Computed values

| formula | space group | functional | Debye temperature Θ_D from the average sound velocity [K] |
|---|---|---|---|
| W7Cu | C2/m | PBEsol | 347.1 |
| Ba2PdPtGe6 | Amm2 | r2SCAN | 278.8 |